Relaxed structures from a DFT study of O2 adsorbed on GaN(10-10), with one F on each top Ga and one H on each top N

They can include metastable forms and reference structures, such as a clean host or a free molecule. Learned potentials proposed many of the starting structures, and made any amorphous part.

A slab (F12Ga48H12N48O2, net moment 2 μB), relaxed in r2SCAN+rVV10 with the first 60 atoms held:
122
Lattice="10.8451 0 0 -4.9375 9.0948 0 0 0 29" pbc="T T F"
F 1.775 0.061 5
F 4.566 1.577 5.001
F 7.358 3.093 5.001
F -0.695 4.609 5
F 2.098 6.124 5
F 4.889 7.641 5
H 8.356 1.256 5.646
H 0.303 2.772 5.646
H 3.095 4.287 5.646
H 5.887 5.803 5.646
H -2.166 7.319 5.646
H 0.626 8.835 5.646
Ga 1.409 0.735 6.594
N 8.537 0.923 6.599
Ga 4.201 2.25 6.594
N 0.484 2.439 6.599
Ga 6.993 3.766 6.594
N 3.276 3.954 6.599
Ga -1.06 5.282 6.594
N 6.068 5.47 6.599
Ga 1.732 6.798 6.594
N -1.985 6.986 6.599
Ga 4.524 8.314 6.594
N 0.807 8.502 6.599
Ga 6.811 0.772 7.478
N 3.098 0.953 7.52
Ga -1.242 2.288 7.478
N 5.89 2.469 7.52
Ga 1.55 3.803 7.478
N -2.163 3.984 7.52
Ga 4.343 5.319 7.478
N 0.629 5.5 7.52
Ga -3.711 6.835 7.478
N 3.421 7.016 7.52
Ga -0.918 8.351 7.478
N -4.632 8.532 7.52
Ga 0 0 9.345
N 7.122 0.199 9.311
Ga 2.792 1.516 9.345
N -0.931 1.714 9.311
Ga 5.585 3.031 9.345
N 1.862 3.23 9.311
Ga -2.469 4.547 9.345
N 4.654 4.746 9.312
Ga 0.324 6.063 9.345
N -3.399 6.262 9.311
Ga 3.116 7.579 9.345
N -0.607 7.777 9.311
Ga 5.423 0 10.237
Ga 8.214 1.516 10.238
Ga 0.162 3.032 10.237
Ga 2.954 4.548 10.237
Ga 5.746 6.063 10.238
Ga -2.307 7.579 10.237
N 1.7 0.198 10.264
N 4.492 1.714 10.264
N 7.284 3.23 10.265
N -0.769 4.745 10.264
N 2.023 6.261 10.264
N 4.816 7.777 10.264
Ga 1.396 0.758 12.096
N 8.519 0.955 12.069
Ga 4.188 2.274 12.095
N 0.466 2.471 12.068
Ga 6.98 3.79 12.097
N 3.258 3.987 12.068
Ga -1.073 5.306 12.096
N 6.05 5.503 12.069
Ga 1.719 6.822 12.096
N -2.003 7.019 12.068
Ga 4.512 8.337 12.096
N 0.79 8.534 12.068
Ga 6.818 0.759 12.986
N 3.096 0.956 13.021
Ga -1.235 2.275 12.986
N 5.887 2.471 13.021
Ga 1.557 3.79 12.986
N -2.165 3.988 13.02
Ga 4.349 5.306 12.986
N 0.628 5.504 13.02
Ga -3.703 6.821 12.987
N 3.42 7.019 13.021
Ga -0.911 8.338 12.986
N -4.633 8.535 13.021
N 7.124 0.195 14.81
N -0.929 1.71 14.81
N 1.864 3.227 14.809
N 4.655 4.743 14.81
N -3.397 6.257 14.811
N -0.605 7.774 14.81
Ga -0.008 0.015 14.853
Ga 2.784 1.531 14.853
Ga 5.575 3.046 14.853
Ga -2.476 4.561 14.854
Ga 0.316 6.079 14.852
Ga 3.107 7.594 14.853
N 1.718 0.166 15.73
Ga 8.227 1.494 15.735
N 4.509 1.681 15.731
Ga 0.173 3.01 15.735
N 7.3 3.195 15.725
Ga 2.966 4.525 15.734
N -0.748 4.714 15.725
Ga 5.758 6.041 15.734
N 2.042 6.229 15.731
Ga -2.295 7.557 15.734
N 4.833 7.745 15.73
Ga 0.497 9.073 15.734
H 1.537 0.498 16.683
H 4.329 2.014 16.684
H 7.133 3.524 16.682
H -0.933 5.033 16.682
H 1.861 6.562 16.684
H 4.652 8.077 16.683
F 8.589 0.82 17.329
F 0.541 2.338 17.328
F 3.332 3.854 17.329
F 6.116 5.379 17.335
F -1.935 6.896 17.335
F 0.86 8.4 17.329
O 8.636 4.066 18.48
O 8.272 4.733 19.414

A slab (F12Ga48H12N48O2, net moment 2 μB), relaxed in r2SCAN+rVV10 with the first 60 atoms held:
122
Lattice="10.8451 0 0 -4.9375 9.0948 0 0 0 29" pbc="T T F"
F 1.775 0.061 5
F 4.566 1.577 5.001
F 7.358 3.093 5.001
F -0.695 4.609 5
F 2.098 6.124 5
F 4.889 7.641 5
H 8.356 1.256 5.646
H 0.303 2.772 5.646
H 3.095 4.287 5.646
H 5.887 5.803 5.646
H -2.166 7.319 5.646
H 0.626 8.835 5.646
Ga 1.409 0.735 6.594
N 8.537 0.923 6.599
Ga 4.201 2.25 6.594
N 0.484 2.439 6.599
Ga 6.993 3.766 6.594
N 3.276 3.954 6.599
Ga -1.06 5.282 6.594
N 6.068 5.47 6.599
Ga 1.732 6.798 6.594
N -1.985 6.986 6.599
Ga 4.524 8.314 6.594
N 0.807 8.502 6.599
Ga 6.811 0.772 7.478
N 3.098 0.953 7.52
Ga -1.242 2.288 7.478
N 5.89 2.469 7.52
Ga 1.55 3.803 7.478
N -2.163 3.984 7.52
Ga 4.343 5.319 7.478
N 0.629 5.5 7.52
Ga -3.711 6.835 7.478
N 3.421 7.016 7.52
Ga -0.918 8.351 7.478
N -4.632 8.532 7.52
Ga 0 0 9.345
N 7.122 0.199 9.311
Ga 2.792 1.516 9.345
N -0.931 1.714 9.311
Ga 5.585 3.031 9.345
N 1.862 3.23 9.311
Ga -2.469 4.547 9.345
N 4.654 4.746 9.312
Ga 0.324 6.063 9.345
N -3.399 6.262 9.311
Ga 3.116 7.579 9.345
N -0.607 7.777 9.311
Ga 5.423 0 10.237
Ga 8.214 1.516 10.238
Ga 0.162 3.032 10.237
Ga 2.954 4.548 10.237
Ga 5.746 6.063 10.238
Ga -2.307 7.579 10.237
N 1.7 0.198 10.264
N 4.492 1.714 10.264
N 7.284 3.23 10.265
N -0.769 4.745 10.264
N 2.023 6.261 10.264
N 4.816 7.777 10.264
Ga 1.396 0.758 12.096
N 8.519 0.955 12.069
Ga 4.188 2.274 12.096
N 0.466 2.471 12.068
Ga 6.98 3.79 12.096
N 3.258 3.987 12.069
Ga -1.073 5.306 12.096
N 6.05 5.503 12.069
Ga 1.719 6.821 12.096
N -2.003 7.018 12.068
Ga 4.511 8.337 12.096
N 0.789 8.534 12.068
Ga 6.818 0.758 12.986
N 3.096 0.956 13.02
Ga -1.234 2.274 12.986
N 5.889 2.472 13.02
Ga 1.558 3.789 12.987
N -2.164 3.988 13.022
Ga 4.349 5.306 12.986
N 0.628 5.503 13.022
Ga -3.703 6.822 12.987
N 3.419 7.019 13.021
Ga -0.911 8.338 12.986
N -4.634 8.535 13.02
N 7.124 0.195 14.81
N -0.929 1.711 14.81
N 1.864 3.226 14.811
N 4.656 4.742 14.81
N -3.397 6.258 14.81
N -0.605 7.774 14.81
Ga 10.836 0.014 14.852
Ga 2.785 1.529 14.853
Ga 5.577 3.047 14.852
Ga -2.476 4.563 14.854
Ga 0.315 6.078 14.854
Ga 3.107 7.594 14.853
N 1.716 0.164 15.725
Ga 8.226 1.494 15.735
N 4.512 1.682 15.725
Ga 0.174 3.009 15.735
N 7.302 3.197 15.731
Ga 2.966 4.525 15.735
N -0.751 4.713 15.731
Ga 5.758 6.041 15.735
N 2.041 6.228 15.731
Ga -2.295 7.558 15.735
N 4.833 7.744 15.731
Ga 0.496 9.073 15.735
H 1.548 0.494 16.681
H 4.327 2.002 16.681
H 7.121 3.53 16.684
H -0.931 5.045 16.684
H 1.861 6.561 16.684
H 4.652 8.078 16.684
F 8.593 0.823 17.329
F 0.534 2.346 17.335
F 3.326 3.862 17.335
F 6.121 5.369 17.33
F -1.932 6.883 17.329
F 0.864 8.401 17.329
O 3.067 1.008 18.472
O 2.718 1.652 19.427

A slab (F12Ga48H12N48O2, net moment 2 μB), relaxed in r2SCAN+rVV10 with the first 60 atoms held:
122
Lattice="10.8451 0 0 -4.9375 9.0948 0 0 0 29" pbc="T T F"
F 1.775 0.061 5
F 4.566 1.577 5.001
F 7.358 3.093 5.001
F -0.695 4.609 5
F 2.098 6.124 5
F 4.889 7.641 5
H 8.356 1.256 5.646
H 0.303 2.772 5.646
H 3.095 4.287 5.646
H 5.887 5.803 5.646
H -2.166 7.319 5.646
H 0.626 8.835 5.646
Ga 1.409 0.735 6.594
N 8.537 0.923 6.599
Ga 4.201 2.25 6.594
N 0.484 2.439 6.599
Ga 6.993 3.766 6.594
N 3.276 3.954 6.599
Ga -1.06 5.282 6.594
N 6.068 5.47 6.599
Ga 1.732 6.798 6.594
N -1.985 6.986 6.599
Ga 4.524 8.314 6.594
N 0.807 8.502 6.599
Ga 6.811 0.772 7.478
N 3.098 0.953 7.52
Ga -1.242 2.288 7.478
N 5.89 2.469 7.52
Ga 1.55 3.803 7.478
N -2.163 3.984 7.52
Ga 4.343 5.319 7.478
N 0.629 5.5 7.52
Ga -3.711 6.835 7.478
N 3.421 7.016 7.52
Ga -0.918 8.351 7.478
N -4.632 8.532 7.52
Ga 0 0 9.345
N 7.122 0.199 9.311
Ga 2.792 1.516 9.345
N -0.931 1.714 9.311
Ga 5.585 3.031 9.345
N 1.862 3.23 9.311
Ga -2.469 4.547 9.345
N 4.654 4.746 9.312
Ga 0.324 6.063 9.345
N -3.399 6.262 9.311
Ga 3.116 7.579 9.345
N -0.607 7.777 9.311
Ga 5.423 0 10.237
Ga 8.214 1.516 10.238
Ga 0.162 3.032 10.237
Ga 2.954 4.548 10.237
Ga 5.746 6.063 10.238
Ga -2.307 7.579 10.237
N 1.7 0.198 10.264
N 4.492 1.714 10.264
N 7.284 3.23 10.265
N -0.769 4.745 10.264
N 2.023 6.261 10.264
N 4.816 7.777 10.264
Ga 1.396 0.758 12.096
N 8.519 0.955 12.069
Ga 4.188 2.274 12.096
N 0.466 2.471 12.068
Ga 6.98 3.79 12.097
N 3.258 3.987 12.068
Ga -1.073 5.306 12.096
N 6.05 5.503 12.069
Ga 1.719 6.822 12.096
N -2.003 7.019 12.069
Ga 4.512 8.338 12.096
N 0.79 8.534 12.068
Ga 6.818 0.759 12.986
N 3.096 0.956 13.021
Ga -1.235 2.275 12.986
N 5.887 2.471 13.021
Ga 1.558 3.79 12.986
N -2.165 3.988 13.021
Ga 4.349 5.306 12.986
N 0.628 5.504 13.02
Ga -3.703 6.821 12.987
N 3.42 7.019 13.021
Ga -0.911 8.338 12.986
N -4.633 8.535 13.022
N 7.124 0.195 14.81
N -0.928 1.71 14.81
N 1.863 3.227 14.81
N 4.655 4.743 14.81
N -3.397 6.258 14.811
N -0.605 7.774 14.81
Ga -0.008 0.015 14.853
Ga 2.784 1.531 14.853
Ga 5.575 3.046 14.852
Ga -2.476 4.561 14.854
Ga 0.316 6.079 14.852
Ga 3.108 7.594 14.853
N 1.718 0.166 15.731
Ga 8.227 1.495 15.735
N 4.509 1.681 15.731
Ga 0.173 3.01 15.735
N 7.3 3.196 15.725
Ga 2.966 4.525 15.734
N -0.748 4.714 15.725
Ga 5.758 6.041 15.735
N 2.042 6.229 15.731
Ga -2.295 7.557 15.735
N 4.833 7.745 15.731
Ga 0.497 9.073 15.734
H 1.537 0.498 16.684
H 4.329 2.014 16.684
H 7.132 3.525 16.681
H -0.933 5.035 16.681
H 1.86 6.562 16.684
H 4.653 8.077 16.684
F 8.59 0.82 17.329
F 0.541 2.338 17.329
F 3.332 3.855 17.329
F 6.118 5.378 17.335
F -1.935 6.894 17.335
F 0.86 8.4 17.329
O -2.191 4.039 18.477
O -2.541 4.688 19.429

A slab (F12Ga48H12N48O2), relaxed in r2SCAN+rVV10 with the first 60 atoms held:
122
Lattice="10.8451 0 0 -4.9375 9.0948 0 0 0 29" pbc="T T F"
F 1.775 0.061 5
F 4.566 1.577 5.001
F 7.358 3.093 5.001
F -0.695 4.609 5
F 2.098 6.124 5
F 4.889 7.641 5
H 8.356 1.256 5.646
H 0.303 2.772 5.646
H 3.095 4.287 5.646
H 5.887 5.803 5.646
H -2.166 7.319 5.646
H 0.626 8.835 5.646
Ga 1.409 0.735 6.594
N 8.537 0.923 6.599
Ga 4.201 2.25 6.594
N 0.484 2.439 6.599
Ga 6.993 3.766 6.594
N 3.276 3.954 6.599
Ga -1.06 5.282 6.594
N 6.068 5.47 6.599
Ga 1.732 6.798 6.594
N -1.985 6.986 6.599
Ga 4.524 8.314 6.594
N 0.807 8.502 6.599
Ga 6.811 0.772 7.478
N 3.098 0.953 7.52
Ga -1.242 2.288 7.478
N 5.89 2.469 7.52
Ga 1.55 3.803 7.478
N -2.163 3.984 7.52
Ga 4.343 5.319 7.478
N 0.629 5.5 7.52
Ga -3.711 6.835 7.478
N 3.421 7.016 7.52
Ga -0.918 8.351 7.478
N -4.632 8.532 7.52
Ga 0 0 9.345
N 7.122 0.199 9.311
Ga 2.792 1.516 9.345
N -0.931 1.714 9.311
Ga 5.585 3.031 9.345
N 1.862 3.23 9.311
Ga -2.469 4.547 9.345
N 4.654 4.746 9.312
Ga 0.324 6.063 9.345
N -3.399 6.262 9.311
Ga 3.116 7.579 9.345
N -0.607 7.777 9.311
Ga 5.423 0 10.237
Ga 8.214 1.516 10.238
Ga 0.162 3.032 10.237
Ga 2.954 4.548 10.237
Ga 5.746 6.063 10.238
Ga -2.307 7.579 10.237
N 1.7 0.198 10.264
N 4.492 1.714 10.264
N 7.284 3.23 10.265
N -0.769 4.745 10.264
N 2.023 6.261 10.264
N 4.816 7.777 10.264
Ga 1.397 0.758 12.094
N 8.517 0.959 12.072
Ga 4.191 2.279 12.093
N 0.466 2.471 12.07
Ga 6.982 3.79 12.097
N 3.256 3.989 12.071
Ga -1.072 5.305 12.097
N 6.05 5.501 12.068
Ga 1.72 6.819 12.098
N -2.002 7.019 12.071
Ga 4.503 8.339 12.088
N 0.79 8.532 12.071
Ga 6.816 0.759 12.991
N 3.102 0.961 13.008
Ga -1.232 2.276 12.992
N 5.89 2.473 13.021
Ga 1.557 3.784 12.995
N -2.164 3.988 13.025
Ga 4.35 5.307 12.987
N 0.628 5.501 13.024
Ga 7.138 6.825 12.982
N 3.42 7.021 13.023
Ga -0.912 8.341 12.989
N 6.201 8.532 12.998
Ga 10.83 0.009 14.825
N 7.124 0.196 14.816
Ga 2.794 1.523 14.846
N -0.914 1.706 14.821
N 1.862 3.205 14.824
N 4.656 4.743 14.81
N -3.404 6.268 14.808
N -0.607 7.781 14.823
Ga 5.576 3.046 14.853
Ga -2.478 4.57 14.855
Ga 0.317 6.08 14.854
Ga 3.112 7.597 14.856
O 1.725 0.123 15.535
Ga 8.231 1.494 15.739
N 4.508 1.682 15.723
N 7.305 3.198 15.73
Ga 2.967 4.519 15.737
N -0.751 4.718 15.724
Ga 5.759 6.038 15.74
N 2.048 6.226 15.72
Ga -2.297 7.573 15.724
N 4.851 7.753 15.734
Ga 0.177 3.007 15.762
Ga 0.494 9.076 15.754
H 4.33 1.987 16.691
H 7.122 3.528 16.684
H -0.929 5.032 16.683
H 1.87 6.554 16.675
H 4.671 8.095 16.684
F 8.575 0.817 17.336
F 6.112 5.359 17.333
F -2.067 6.846 17.326
F 0.918 8.344 17.317
F 0.47 2.463 17.405
F 3.32 3.909 17.351
N 3.382 0.263 18.063
O 3.855 1.24 18.574
H -1.967 8.712 18.786

A slab (F12Ga48H12N48O2, net moment 2 μB), relaxed in r2SCAN+rVV10 with the first 60 atoms held:
122
Lattice="10.8451 0 0 -4.9375 9.0948 0 0 0 29" pbc="T T F"
F 1.775 0.061 5
F 4.566 1.577 5.001
F 7.358 3.093 5.001
F -0.695 4.609 5
F 2.098 6.124 5
F 4.889 7.641 5
H 8.356 1.256 5.646
H 0.303 2.772 5.646
H 3.095 4.287 5.646
H 5.887 5.803 5.646
H -2.166 7.319 5.646
H 0.626 8.835 5.646
Ga 1.409 0.735 6.594
N 8.537 0.923 6.599
Ga 4.201 2.25 6.594
N 0.484 2.439 6.599
Ga 6.993 3.766 6.594
N 3.276 3.954 6.599
Ga -1.06 5.282 6.594
N 6.068 5.47 6.599
Ga 1.732 6.798 6.594
N -1.985 6.986 6.599
Ga 4.524 8.314 6.594
N 0.807 8.502 6.599
Ga 6.811 0.772 7.478
N 3.098 0.953 7.52
Ga -1.242 2.288 7.478
N 5.89 2.469 7.52
Ga 1.55 3.803 7.478
N -2.163 3.984 7.52
Ga 4.343 5.319 7.478
N 0.629 5.5 7.52
Ga -3.711 6.835 7.478
N 3.421 7.016 7.52
Ga -0.918 8.351 7.478
N -4.632 8.532 7.52
Ga 0 0 9.345
N 7.122 0.199 9.311
Ga 2.792 1.516 9.345
N -0.931 1.714 9.311
Ga 5.585 3.031 9.345
N 1.862 3.23 9.311
Ga -2.469 4.547 9.345
N 4.654 4.746 9.312
Ga 0.324 6.063 9.345
N -3.399 6.262 9.311
Ga 3.116 7.579 9.345
N -0.607 7.777 9.311
Ga 5.423 0 10.237
Ga 8.214 1.516 10.238
Ga 0.162 3.032 10.237
Ga 2.954 4.548 10.237
Ga 5.746 6.063 10.238
Ga -2.307 7.579 10.237
N 1.7 0.198 10.264
N 4.492 1.714 10.264
N 7.284 3.23 10.265
N -0.769 4.745 10.264
N 2.023 6.261 10.264
N 4.816 7.777 10.264
Ga 1.396 0.759 12.096
N 8.519 0.955 12.069
Ga 4.188 2.274 12.096
N 0.466 2.471 12.068
Ga 6.98 3.79 12.096
N 3.258 3.987 12.068
Ga -1.073 5.306 12.096
N 6.05 5.503 12.069
Ga 1.719 6.822 12.096
N -2.003 7.019 12.068
Ga 4.512 8.338 12.096
N 0.79 8.534 12.068
Ga 6.818 0.759 12.986
N 3.096 0.956 13.021
Ga -1.234 2.275 12.986
N 5.888 2.472 13.022
Ga 1.557 3.79 12.986
N -2.165 3.987 13.021
Ga 4.349 5.306 12.986
N 0.627 5.503 13.02
Ga -3.703 6.822 12.986
N 3.42 7.02 13.02
Ga -0.911 8.337 12.987
N -4.633 8.535 13.021
N 7.124 0.195 14.81
N -0.929 1.711 14.81
N 1.864 3.227 14.81
N 4.656 4.743 14.81
N -3.397 6.259 14.81
N -0.605 7.774 14.811
Ga -0.008 0.015 14.853
Ga 2.784 1.531 14.853
Ga 5.576 3.047 14.853
Ga 8.367 4.562 14.852
Ga 0.316 6.077 14.853
Ga 3.109 7.595 14.852
N 1.718 0.166 15.731
Ga 8.227 1.494 15.734
N 4.51 1.681 15.731
Ga 0.174 3.011 15.735
N 7.301 3.197 15.731
Ga 2.965 4.526 15.735
N -0.753 4.712 15.725
Ga 5.758 6.041 15.735
N 2.044 6.23 15.725
Ga -2.295 7.557 15.735
N 4.834 7.745 15.731
Ga 0.497 9.073 15.734
H 1.537 0.498 16.684
H 4.329 2.014 16.684
H 7.121 3.53 16.684
H -0.921 5.042 16.681
H 1.859 6.551 16.681
H 4.652 8.078 16.684
F 8.59 0.822 17.329
F 0.536 2.337 17.329
F 3.333 3.854 17.329
F 6.125 5.371 17.33
F -1.934 6.894 17.335
F 0.857 8.411 17.335
O 0.604 5.566 18.476
O 0.25 6.217 19.425

A slab (F12Ga48H12N48O2), relaxed in r2SCAN+rVV10 with the first 60 atoms held:
122
Lattice="10.8451 0 0 -4.9375 9.0948 0 0 0 29" pbc="T T F"
F 1.775 0.061 5
F 4.566 1.577 5.001
F 7.358 3.093 5.001
F -0.695 4.609 5
F 2.098 6.124 5
F 4.889 7.641 5
H 8.356 1.256 5.646
H 0.303 2.772 5.646
H 3.095 4.287 5.646
H 5.887 5.803 5.646
H -2.166 7.319 5.646
H 0.626 8.835 5.646
Ga 1.409 0.735 6.594
N 8.537 0.923 6.599
Ga 4.201 2.25 6.594
N 0.484 2.439 6.599
Ga 6.993 3.766 6.594
N 3.276 3.954 6.599
Ga -1.06 5.282 6.594
N 6.068 5.47 6.599
Ga 1.732 6.798 6.594
N -1.985 6.986 6.599
Ga 4.524 8.314 6.594
N 0.807 8.502 6.599
Ga 6.811 0.772 7.478
N 3.098 0.953 7.52
Ga -1.242 2.288 7.478
N 5.89 2.469 7.52
Ga 1.55 3.803 7.478
N -2.163 3.984 7.52
Ga 4.343 5.319 7.478
N 0.629 5.5 7.52
Ga -3.711 6.835 7.478
N 3.421 7.016 7.52
Ga -0.918 8.351 7.478
N -4.632 8.532 7.52
Ga 0 0 9.345
N 7.122 0.199 9.311
Ga 2.792 1.516 9.345
N -0.931 1.714 9.311
Ga 5.585 3.031 9.345
N 1.862 3.23 9.311
Ga -2.469 4.547 9.345
N 4.654 4.746 9.312
Ga 0.324 6.063 9.345
N -3.399 6.262 9.311
Ga 3.116 7.579 9.345
N -0.607 7.777 9.311
Ga 5.423 0 10.237
Ga 8.214 1.516 10.238
Ga 0.162 3.032 10.237
Ga 2.954 4.548 10.237
Ga 5.746 6.063 10.238
Ga -2.307 7.579 10.237
N 1.7 0.198 10.264
N 4.492 1.714 10.264
N 7.284 3.23 10.265
N -0.769 4.745 10.264
N 2.023 6.261 10.264
N 4.816 7.777 10.264
Ga 1.396 0.758 12.097
N 8.522 0.957 12.069
Ga 4.188 2.274 12.096
N 0.468 2.471 12.071
Ga 6.972 3.792 12.088
N 3.254 3.985 12.075
Ga -1.073 5.305 12.092
N 6.048 5.507 12.072
Ga 1.723 6.824 12.092
N -2.003 7.019 12.071
Ga 4.514 8.34 12.095
N 0.788 8.535 12.071
Ga 6.82 0.761 12.983
N 3.1 0.954 13.022
Ga -1.234 2.281 12.994
N 5.888 2.474 13.023
Ga 1.551 3.787 12.998
N 8.668 3.985 12.993
Ga 4.348 5.306 12.987
N 0.634 5.505 13.005
Ga -3.703 6.826 12.993
N 3.423 7.02 13.017
Ga -0.911 8.332 12.993
N -4.635 8.538 13.025
N 7.127 0.199 14.805
N -0.924 1.745 14.821
N 1.865 3.227 14.837
Ga 8.363 4.552 14.819
N 4.661 4.744 14.816
Ga 0.317 6.069 14.836
N -3.384 6.249 14.819
Ga 3.112 7.601 14.844
N -0.605 7.753 14.824
Ga -0.008 0.042 14.857
Ga 2.789 1.527 14.851
Ga 5.588 3.047 14.856
O -0.748 4.671 15.525
N 1.728 0.159 15.704
Ga 8.238 1.493 15.737
N 4.52 1.677 15.73
N 7.321 3.206 15.733
Ga 2.971 4.535 15.729
Ga 5.766 6.049 15.739
N 2.036 6.231 15.713
N 4.837 7.753 15.727
Ga 0.506 9.062 15.736
Ga 0.199 3.042 15.813
Ga -2.292 7.549 15.757
H 1.535 0.47 16.661
H 4.347 1.993 16.689
H 7.142 3.548 16.683
H 1.835 6.573 16.658
H 4.654 8.082 16.681
F 8.506 0.797 17.34
F 0.328 1.999 17.282
F 6.07 5.352 17.336
F 0.871 8.408 17.336
F 3.303 3.875 17.358
F -2.065 7.038 17.42
N 0.863 4.33 17.799
O 0.497 5.393 18.198
H 1.211 3.705 18.567
